crystal & symmetry & method & remark & magnetic moment [μ_B/atom] \\
\hline
TbCuAs2 & P4/nmm & r2SCAN meta-GGA & 4f moments left out & 0.00 \\
Mg3 Mo1 N4 & Pmn21, orthorhombic & r2SCAN meta-GGA & - & 0.00 \\
Co3 Ge1 Ni8 O32 P8 & P1, triclinic & r2SCAN+U & the magnetic order is undecided & 0.02 \\
Ta2 Te3 & C2/m, monoclinic & optB86b-vdW & - & 0.00 \\
Au3 La3 Sb4 & I-43d, cubic & r2SCAN+rVV10 & - & 0.00 \\
ZnIn2SeS3 & P2/m & r2SCAN+rVV10 & - & 0.00 \\
Ga2 Pd5 Si1 & Pbam, orthorhombic & r2SCAN meta-GGA & - & 0.00 \\
Al2 Cu4 La1 & I4/mmm, tetragonal & r2SCAN meta-GGA & - & 0.00 \\
Hf1 In3 Rh4 & I4/mmm, tetragonal & r2SCAN+rVV10 & - & 0.00 \\
Bi12Sc11InO48 & C2 & HSEsol & - & 0.00 \\
Ga1 Sc4 Te3 & P2/c, monoclinic & r2SCAN meta-GGA & - & 0.00 \\
Rh5 Ti6 W1 & Cmmm, orthorhombic & r2SCAN meta-GGA & - & 0.00 \\
hcp hafnium metal & P63/mmc, hexagonal & DFT (PBEsol) & - & 0.00 \\
Ca6 O8 Sn1 & Fm-3m, cubic & HSE06 hybrid DFT & - & 0.00 \\
Ir4 Si4 Sm3 & Immm, orthorhombic & r2SCAN meta-GGA & 4f moments left out & 0.00 \\
cubic niobium(III) nitride & - & r2SCAN meta-GGA & - & 0.00 \\
ordered Hg0.2Cd0.8S & R3m, rhombohedral & r2SCAN meta-GGA & - & 0.00 \\
scandium orthovanadate & P2/c, monoclinic & r2SCAN+U & - & 0.00 \\
O8 Sn1 Ti3 & P2, monoclinic & HSE06 hybrid DFT & - & 0.00 \\
In1 O1 Ti3 & Cmcm, orthorhombic & r2SCAN+rVV10 & - & 0.00 \\
In1 Mg1 Sc1 & P63/mmc, hexagonal & r2SCAN meta-GGA & - & 0.00 \\
Bi1 In1 Sn2 & I-42d, tetragonal & r2SCAN+rVV10 & - & 0.00 \\
N3 Na3 Re1 & P21/c, monoclinic & r2SCAN meta-GGA & - & 0.00 \\
Al48 Ge11 O96 Zr1 & C2/m, monoclinic & r2SCAN meta-GGA & - & 0.00 \\